Relaxed structures from a DFT study of an ordered alloy with Zr on 1 of 16 Ru sites in Ru (P63/mmc); neutral Ru15Zr cell of symmetry P-6m2, in tension along [0001]

They can include metastable forms, forms that only their symmetry keeps from distorting, and reference structures, such as a clean host or a free molecule. Many lattices were held, and may come from another functional.

The crystal with its guest (Ru15Zr), relaxed in r2SCAN with the lattice free:
{"group": "P-6m2", "cell": {"a": 5.451, "c": 8.65}, "sites": [["Ru", "1b", 0, 0, 0.5], ["Ru", "2i", "2/3", "1/3", 0.2469], ["Ru", "3j", 0.5013, 0.0027, 0], ["Ru", "3k", 0.5049, 0.0097, 0.5], ["Ru", "6n", 0.1705, 0.341, 0.2587], ["Zr", "1a", 0, 0, 0]]}

The crystal with its guest (Ru15Zr), relaxed in r2SCAN with its tensile strain held at 1% and its other strains free:
{"group": "P-6m2", "cell": {"a": 5.438, "c": 8.737}, "sites": [["Ru", "1b", 0, 0, 0.5], ["Ru", "2i", "2/3", "1/3", 0.2469], ["Ru", "3j", 0.5013, 0.0026, 0], ["Ru", "3k", 0.5047, 0.0094, 0.5], ["Ru", "6n", 0.1705, 0.3409, 0.2593], ["Zr", "1a", 0, 0, 0]]}

The crystal with its guest (Ru15Zr), relaxed in r2SCAN with its tensile strain held at 2.5% and its other strains free:
{"group": "P-6m2", "cell": {"a": 5.42, "c": 8.867}, "sites": [["Ru", "1b", 0, 0, 0.5], ["Ru", "2i", "2/3", "1/3", 0.2468], ["Ru", "3j", 0.5012, 0.0024, 0], ["Ru", "3k", 0.5043, 0.0086, 0.5], ["Ru", "6n", 0.1704, 0.3408, 0.2602], ["Zr", "1a", 0, 0, 0]]}

The crystal with its guest (Ru15Zr), relaxed in r2SCAN with its tensile strain held at 5% and its other strains free:
{"group": "P-6m2", "cell": {"a": 5.394, "c": 9.083}, "sites": [["Ru", "1b", 0, 0, 0.5], ["Ru", "2i", "2/3", "1/3", 0.2466], ["Ru", "3j", 0.501, 0.002, 0], ["Ru", "3k", 0.5037, 0.0074, 0.5], ["Ru", "6n", 0.1702, 0.3405, 0.2621], ["Zr", "1a", 0, 0, 0]]}

The crystal with its guest (Ru15Zr), relaxed in r2SCAN with its tensile strain held at 7.5% and its other strains free:
{"group": "P-6m2", "cell": {"a": 5.369, "c": 9.299}, "sites": [["Ru", "1b", 0, 0, 0.5], ["Ru", "2i", "2/3", "1/3", 0.244], ["Ru", "3j", 0.5006, 0.0011, 0], ["Ru", "3k", 0.5035, 0.0069, 0.5], ["Ru", "6n", 0.1699, 0.3399, 0.2653], ["Zr", "1a", 0, 0, 0]]}

The crystal with its guest (Ru15Zr), relaxed in r2SCAN with its tensile strain held at 10% and its other strains free:
{"group": "P-6m2", "cell": {"a": 5.346, "c": 9.515}, "sites": [["Ru", "1b", 0, 0, 0.5], ["Ru", "2i", "2/3", "1/3", 0.2374], ["Ru", "3j", 0.5, 0.0001, 0], ["Ru", "3k", 0.5036, 0.0072, 0.5], ["Ru", "6n", 0.1694, 0.3387, 0.2696], ["Zr", "1a", 0, 0, 0]]}

The crystal with its guest (Ru15Zr), relaxed in r2SCAN with its tensile strain held at 12.5% and its other strains free:
{"group": "P-6m2", "cell": {"a": 5.32, "c": 9.732}, "sites": [["Ru", "1b", 0, 0, 0.5], ["Ru", "2i", "2/3", "1/3", 0.2267], ["Ru", "3j", 0.0012, 0.5006, 0], ["Ru", "3k", 0.5041, 0.0082, 0.5], ["Ru", "6n", 0.1685, 0.337, 0.2742], ["Zr", "1a", 0, 0, 0]]}

The crystal with its guest (Ru15Zr), relaxed in r2SCAN with its tensile strain held at 15% and its other strains free:
{"group": "P-6m2", "cell": {"a": 5.296, "c": 9.948}, "sites": [["Ru", "1b", 0, 0, 0.5], ["Ru", "2i", "2/3", "1/3", 0.2203], ["Ru", "3j", 0.0024, 0.5012, 0], ["Ru", "3k", 0.5052, 0.0103, 0.5], ["Ru", "6n", 0.1677, 0.3354, 0.279], ["Zr", "1a", 0, 0, 0]]}

The crystal with its guest (Ru15Zr), relaxed in r2SCAN with its tensile strain held at 8.75% and its other strains free:
{"group": "P-6m2", "cell": {"a": 5.357, "c": 9.407}, "sites": [["Ru", "1f", "2/3", "1/3", 0.5], ["Ru", "2h", "1/3", "2/3", 0.2407], ["Ru", "3j", 0.167, 0.334, 0], ["Ru", "3k", 0.1701, 0.3403, 0.5], ["Ru", "6n", 0.3274, 0.1637, 0.2672], ["Zr", "1e", "2/3", "1/3", 0]]}

The crystal with its guest (Ru15Zr), relaxed in r2SCAN with its tensile strain held at 11.23% and its other strains free:
{"group": "P-6m2", "cell": {"a": 5.333, "c": 9.622}, "sites": [["Ru", "1b", 0, 0, 0.5], ["Ru", "2i", "2/3", "1/3", 0.2312], ["Ru", "3j", 0.0007, 0.5004, 0], ["Ru", "3k", 0.5037, 0.0075, 0.5], ["Ru", "6n", 0.169, 0.338, 0.2717], ["Zr", "1a", 0, 0, 0]]}

The crystal with its guest (Ru15Zr), relaxed in PBEsol with the lattice free:
{"group": "P-6m2", "cell": {"a": 5.424, "c": 8.615}, "sites": [["Ru", "1b", 0, 0, 0.5], ["Ru", "2i", "2/3", "1/3", 0.2471], ["Ru", "3j", 0.5011, 0.0023, 0], ["Ru", "3k", 0.5044, 0.0087, 0.5], ["Ru", "6n", 0.1702, 0.3403, 0.2583], ["Zr", "1a", 0, 0, 0]]}

The crystal with its guest (Ru15Zr), relaxed in PBEsol with its tensile strain held at 1% and its other strains free:
{"group": "P-6m2", "cell": {"a": 5.411, "c": 8.702}, "sites": [["Ru", "1b", 0, 0, 0.5], ["Ru", "2i", "2/3", "1/3", 0.2471], ["Ru", "3j", 0.5011, 0.0022, 0], ["Ru", "3k", 0.5042, 0.0083, 0.5], ["Ru", "6n", 0.1701, 0.3403, 0.2588], ["Zr", "1a", 0, 0, 0]]}

The crystal with its guest (Ru15Zr), relaxed in PBEsol with its tensile strain held at 2.5% and its other strains free:
{"group": "P-6m2", "cell": {"a": 5.393, "c": 8.831}, "sites": [["Ru", "1b", 0, 0, 0.5], ["Ru", "2i", "2/3", "1/3", 0.2471], ["Ru", "3j", 0.501, 0.0021, 0], ["Ru", "3k", 0.5038, 0.0076, 0.5], ["Ru", "6n", 0.17, 0.3401, 0.2597], ["Zr", "1a", 0, 0, 0]]}

The crystal with its guest (Ru15Zr), relaxed in PBEsol with its tensile strain held at 5% and its other strains free:
{"group": "P-6m2", "cell": {"a": 5.368, "c": 9.046}, "sites": [["Ru", "1f", "2/3", "1/3", 0.5], ["Ru", "2h", "1/3", "2/3", 0.2468], ["Ru", "3j", 0.1676, 0.3351, 0], ["Ru", "3k", 0.1699, 0.3399, 0.5], ["Ru", "6n", 0.327, 0.1635, 0.2615], ["Zr", "1e", "2/3", "1/3", 0]]}

The crystal with its guest (Ru15Zr), relaxed in PBEsol with its tensile strain held at 7.5% and its other strains free:
{"group": "P-6m2", "cell": {"a": 5.345, "c": 9.262}, "sites": [["Ru", "1b", 0, 0, 0.5], ["Ru", "2i", "2/3", "1/3", 0.2458], ["Ru", "3j", 0.5006, 0.0011, 0], ["Ru", "3k", 0.5028, 0.0055, 0.5], ["Ru", "6n", 0.1696, 0.3392, 0.2642], ["Zr", "1a", 0, 0, 0]]}

The crystal with its guest (Ru15Zr), relaxed in PBEsol with its tensile strain held at 10% and its other strains free:
{"group": "P-6m2", "cell": {"a": 5.322, "c": 9.477}, "sites": [["Ru", "1f", "2/3", "1/3", 0.5], ["Ru", "2h", "1/3", "2/3", 0.2394], ["Ru", "3j", 0.1669, 0.3338, 0], ["Ru", "3k", 0.1696, 0.3391, 0.5], ["Ru", "6n", 0.3284, 0.1642, 0.2684], ["Zr", "1e", "2/3", "1/3", 0]]}

The crystal with its guest (Ru15Zr), relaxed in PBEsol with its tensile strain held at 15% and its other strains free:
{"group": "P-6m2", "cell": {"a": 5.271, "c": 9.908}, "sites": [["Ru", "1b", 0, 0, 0.5], ["Ru", "2i", "2/3", "1/3", 0.2222], ["Ru", "3j", 0.0019, 0.501, 0], ["Ru", "3k", 0.5035, 0.0071, 0.5], ["Ru", "6n", 0.1678, 0.3357, 0.2767], ["Zr", "1a", 0, 0, 0]]}

The crystal with its guest (Ru15Zr), relaxed in PBEsol with its tensile strain held at 17.5% and its other strains free:
{"group": "P-6m2", "cell": {"a": 5.246, "c": 10.123}, "sites": [["Ru", "1f", "2/3", "1/3", 0.5], ["Ru", "2h", "1/3", "2/3", 0.217], ["Ru", "3j", 0.1654, 0.3308, 0], ["Ru", "3k", 0.1713, 0.3426, 0.5], ["Ru", "6n", 0.3323, 0.1662, 0.281], ["Zr", "1e", "2/3", "1/3", 0]]}

The crystal with its guest (Ru15Zr), relaxed in PBEsol with its tensile strain held at 12.5% and its other strains free:
{"group": "P-6m2", "cell": {"a": 5.296, "c": 9.692}, "sites": [["Ru", "1b", 0, 0, 0.5], ["Ru", "2i", "2/3", "1/3", 0.229], ["Ru", "3j", 0.001, 0.5005, 0], ["Ru", "3k", 0.503, 0.0061, 0.5], ["Ru", "6n", 0.1685, 0.3371, 0.2725], ["Zr", "1a", 0, 0, 0]]}

The crystal with its guest (Ru15Zr), relaxed in RPBE with the lattice free:
{"group": "P-6m2", "cell": {"a": 5.513, "c": 8.751}, "sites": [["Ru", "1b", 0, 0, 0.5], ["Ru", "2i", "2/3", "1/3", 0.2469], ["Ru", "3j", 0.5013, 0.0026, 0], ["Ru", "3k", 0.5048, 0.0095, 0.5], ["Ru", "6n", 0.1704, 0.3408, 0.2586], ["Zr", "1a", 0, 0, 0]]}

The crystal with its guest (Ru15Zr), relaxed in RPBE with its tensile strain held at 1% and its other strains free:
{"group": "P-6m2", "cell": {"a": 5.5, "c": 8.839}, "sites": [["Ru", "1b", 0, 0, 0.5], ["Ru", "2i", "2/3", "1/3", 0.2469], ["Ru", "3j", 0.5013, 0.0026, 0], ["Ru", "3k", 0.5046, 0.0092, 0.5], ["Ru", "6n", 0.1704, 0.3408, 0.2591], ["Zr", "1a", 0, 0, 0]]}

The crystal with its guest (Ru15Zr), relaxed in RPBE with its tensile strain held at 2.5% and its other strains free:
{"group": "P-6m2", "cell": {"a": 5.483, "c": 8.97}, "sites": [["Ru", "1b", 0, 0, 0.5], ["Ru", "2i", "2/3", "1/3", 0.2468], ["Ru", "3j", 0.5012, 0.0024, 0], ["Ru", "3k", 0.5042, 0.0084, 0.5], ["Ru", "6n", 0.1703, 0.3406, 0.2601], ["Zr", "1a", 0, 0, 0]]}

The crystal with its guest (Ru15Zr), relaxed in RPBE with its tensile strain held at 5% and its other strains free:
{"group": "P-6m2", "cell": {"a": 5.456, "c": 9.189}, "sites": [["Ru", "1b", 0, 0, 0.5], ["Ru", "2i", "2/3", "1/3", 0.2463], ["Ru", "3j", 0.501, 0.0019, 0], ["Ru", "3k", 0.5036, 0.0071, 0.5], ["Ru", "6n", 0.17, 0.3401, 0.2621], ["Zr", "1a", 0, 0, 0]]}

The crystal with its guest (Ru15Zr), relaxed in RPBE with its tensile strain held at 7.5% and its other strains free:
{"group": "P-6m2", "cell": {"a": 5.433, "c": 9.407}, "sites": [["Ru", "1b", 0, 0, 0.5], ["Ru", "2i", "2/3", "1/3", 0.2447], ["Ru", "3j", 0.5006, 0.0011, 0], ["Ru", "3k", 0.5032, 0.0065, 0.5], ["Ru", "6n", 0.1697, 0.3395, 0.2651], ["Zr", "1a", 0, 0, 0]]}

The crystal with its guest (Ru15Zr), relaxed in RPBE with its tensile strain held at 10% and its other strains free:
{"group": "P-6m2", "cell": {"a": 5.409, "c": 9.626}, "sites": [["Ru", "1b", 0, 0, 0.5], ["Ru", "2i", "2/3", "1/3", 0.2374], ["Ru", "3j", 0.5002, 0.0004, 0], ["Ru", "3k", 0.5035, 0.007, 0.5], ["Ru", "6n", 0.1692, 0.3385, 0.2697], ["Zr", "1a", 0, 0, 0]]}

The crystal with its guest (Ru15Zr), relaxed in RPBE with its tensile strain held at 15% and its other strains free:
{"group": "P-6m2", "cell": {"a": 5.361, "c": 10.064}, "sites": [["Ru", "1b", 0, 0, 0.5], ["Ru", "2i", "2/3", "1/3", 0.221], ["Ru", "3j", 0.0021, 0.501, 0], ["Ru", "3k", 0.5045, 0.009, 0.5], ["Ru", "6n", 0.1675, 0.335, 0.2782], ["Zr", "1a", 0, 0, 0]]}

The crystal with its guest (Ru15Zr), relaxed in RPBE with its tensile strain held at 17.5% and its other strains free:
{"group": "P-6m2", "cell": {"a": 5.337, "c": 10.283}, "sites": [["Ru", "1b", 0, 0, 0.5], ["Ru", "2i", "2/3", "1/3", 0.2166], ["Ru", "3j", 0.0027, 0.5013, 0], ["Ru", "3k", 0.5061, 0.0122, 0.5], ["Ru", "6n", 0.1666, 0.3331, 0.2832], ["Zr", "1a", 0, 0, 0]]}

The crystal with its guest (Ru15Zr), relaxed in RPBE with its tensile strain held at 12.5% and its other strains free:
{"group": "P-6m2", "cell": {"a": 5.385, "c": 9.845}, "sites": [["Ru", "1b", 0, 0, 0.5], ["Ru", "2i", "2/3", "1/3", 0.2274], ["Ru", "3j", 0.001, 0.5005, 0], ["Ru", "3k", 0.5038, 0.0075, 0.5], ["Ru", "6n", 0.1683, 0.3366, 0.2738], ["Zr", "1a", 0, 0, 0]]}
